Q: What does HSE12 give for inverse Heusler Mn2FeAl [F-43m] (on the lattice of Mn2FeGa)?
A: The magnetic moment is 2.9 μB per atom.